DFT results

Task: estimate the r2SCAN result for intermetallic CoPt$_{2}$Ni$_{8}$ (C2/m).
Answer: formation energy from the elements 0.0 eV/atom

Task: estimate the r2SCAN+rVV10 result for MgMnRhPt (F-43m).
Answer: formation energy from the elements -0.7 eV/atom